First-principles data

| compound | system | theory | remark | result |
|---|---|---|---|---|
| unterminated 4H-SiC(11-20) surface | Cl atom (bonded to Si, and to Si of the surface) of intact adsorbed SiMe3Cl, adsorbate coverage of 0.93 per nm² | r2SCAN+rVV10 | at best metastable, as a reacted form is lower | bonded Cl–Si distance 2.18 Å; Cl–Si bond length to the surface 2.36 Å; vertical distance above the highest heavy atom of the adsorbate-free surface 1.9 Å |
| a 4-atom Cu cluster on bare Si(100), with buckled dimers (p(2×2)) | lowest form found, unreacted with the surface | HSE06+D3(BJ)//r2SCAN+rVV10 | the same calculation in r2SCAN+rVV10 missed its lab check | mean adsorption energy per atom relative to free atoms (positive = exothermic) 3.22 eV; energy cost of dividing into two surface-bound clusters with 2 and 2 atoms 0.73 eV |
| Sc adatom on free-standing O-doped 1H-MoSe2 monolayer (one upper-face Se replaced by O) | - | HSE06+rVV10 on r2SCAN+rVV10 geometries | the same calculation in r2SCAN+rVV10 missed its lab check | adsorption energy at the most stable site, relative to the isolated atom (positive = bound) 3.73 eV; relative energy of the permeation transition state (reference: isolated atom) -0.90 eV; energy at the most stable site relative to an adatom on the pristine sheet -2.12 eV; ETS for penetration vs. adatom on the pristine sheet 0.71 eV |
| amorphous 2:1:3 indium-gallium-zinc oxide | O atom (bonded to 2 In, 1 Ga and 1 Zn at 1.84 to 2.29 Å), quenched structure 5, no defects | LAK on r2SCAN geometries | such values missed their lab check; a learned potential made the glass | ¹⁷O quadrupolar coupling constant C_Q -2.15 MHz |
| ferroelectric orthorhombic hafnium oxide | W_Hf defect, charge +1, spin 1/2, about C1 symmetry, nucleus: W with 7 O at 1.93 to 2.20 Å, part of the defect and with the most spin | r2SCAN on HSE06 geometries | transition-metal guests' couplings missed their lab check; the electron may be partly the host's own; the orbital term is left out, and may be large; the isotropic part lacks core polarization; in a test radical the isotropic part was over 25% off the all-electron value | axial hyperfine parameter b for ¹⁸³W (with A∥ = a + 2b) -30.2 MHz |
| monoclinic gallium oxide | Fe_Ga–C_O, most favourable atomic arrangement for each defect charge | HSE06 | the supercell may bias an open shell's anisotropy; not checked against measurements | formation energy shift per percent of tensile biaxial (001) strain, q = +1, at EF = EV -248 meV/%; dE^f/dε under [100] uniaxial tension, charge state +1, EF = EV -103 meV/% |
| (001)-oriented monoclinic ZrO2 after surface hydroxylation (7.5 × 10¹⁴ OH/cm² in bridging sites) | C atom (in C12H29N3Ta; bonded to 2 H, N and C; one of 4 alike) of the adsorbed product of the step O-H* + Ta(NtBu)(NEt2)3 → O-Ta(NtBu)(NEt2)2* + HNEt2, adsorbate coverage of 0.93 per nm² | HSE06 ΔSCF on r2SCAN+rVV10 geometries | not checked against measurements; the product may have lower forms | core-level C 1s binding-energy shift (relative to C bonded to 2 H, N and C in gaseous Ta(NtBu)(NEt2)3, a mean over 6 such atoms) -0.63 eV |
| amorphous 1:3:6 indium-gallium-zinc oxide | Zn atom (neighbours O at 1.91, 1.96 and 2.02 Å; H at 1.67 Å; nearest metal Zn at 2.88 Å; 1.67 Å from the defect) at an O vacancy with one H 2.4 Å away (charge -1; as H on metal; the missing O was bonded to 2 In, 1 Ga and 1 Zn; the metals nearest to the vacant site are In at 1.7 Å, Ga at 1.9 Å, Zn at 2.3 Å, In at 2.6 Å and Zn at 3.4 Å) | r2SCAN ΔSCF | not checked against measurements; a learned potential made the glass; it may ionize in a larger cell; metals trap two of the electrons, and in HSE06 such forms are almost never as stable as charge +1; without the cell's charged background, about 0.2 eV higher per unit of positive charge | ΔBE(Zn 2p) relative to the Zn mean in the defect-free film -0.18 eV |
| the reaction TaCpN* → Ta(Cp)* + N* on N-terminated ε-TaN(10-11) | - | rev-vdW-DF2 | this method puts whole depositions too far uphill | ΔE_rxn (species adsorbed separately) 0.71 eV |
| Pd diffusion along the Σ11 [1-10] symmetric tilt boundary with a (113) boundary plane in fcc Ir | - | RPBE | the same calculation in r2SCAN missed its lab check | migration barrier of the Pd_Ir–V_Ir complex in the [1-10] direction 1.35 eV; migration barrier of the Pd_Ir–V_Ir complex in the [33-2] direction 2.32 eV |
| dissociation of adsorbed Al(N(CH3)2)(Cp) into adsorbed Al(Cp) and N(CH3)2 fragments on the Al/Co-terminated CoAl(110) surface | - | harmonic transition-state theory on RPBE//rev-vdW-DF2 | an adsorbate's ring lies on the surface, and has nearly left its metal | log10 of the forward rate coefficient in s⁻¹ at 200 °C 3.1; log10 of the forward rate coefficient in s⁻¹ at 300 °C 4.9; log10 of the forward rate coefficient in s⁻¹ at 400 °C 6.2 |
| InGaAs2 | recoiling As atom, CuAu-ordered zinc blende structure, bonded to 2 Ga and 2 In, 144-atom cell at 0 K, kicked about 3° off [1-11], 5° from pointing at a bonded neighbour, on a line that passes 0.2 Å from the Ga atom 2.5 Å ahead, one trajectory after a recoil of 9.95 eV | r2SCAN molecular dynamics | - | number of As lattice sites left unoccupied 0.00; number of Ga lattice sites left unoccupied 1; number of In lattice sites left unoccupied 0.00; residual misplaced atom count (interstitial, shifted or anti-site) 1; number of same-species replacements 0.00; final displacement of the primary knock-on atom 0.2 Å |